DFT results

IrPtCu₉Al (Imm2) was studied in LDA, where its longest center-to-vertex distance in the Pt coordination polyhedron equals 2.588 angstrom.